single-silanol-terminated (101) surface of α-cristobalite SiO2 with a hydroxyl density of 4.9 nm⁻², etch step (*O)2HfF2 + HF(g) → (*O)HfF3 + *OH (HF breaking the Hf-O back bond; once the site has reacted with 1 HF; Hf in place of the reacting Si atom; the site also has a dative bond to *OH), 1.63 nm² cell / HSE06-D3(BJ)//r2SCAN+rVV10 (remark: r2SCAN+rVV10 missed its lab check on barriers; the saddle covers only part of the step) / activation barrier (from the adsorbed state): 0.22 eV / transition-state energy (relative to the separated reactants): -0.36 eV / reverse barrier (from an intermediate): 0.31 eV / overall barrier (largest rise from any state to a later one): 0.23 eV
H-passivated Si(110), reaction Si2H6(g) + H* → SiH3* + SiH4(g) (exchange with a surface group; the molecule's Si atom gives one of its own H atoms to the leaving group, and takes the surface's) at a surface Si atom, 1.25 nm² cell / ωB97M-V//r2SCAN+rVV10 (remark: not checked against measurements) / activation barrier (from the adsorbed state): 1.84 eV / transition-state energy (relative to the separated reactants): 1.56 eV / reverse barrier (from the adsorbed products): 2.01 eV / overall barrier (largest rise from any state to a later one, desorption included): 1.84 eV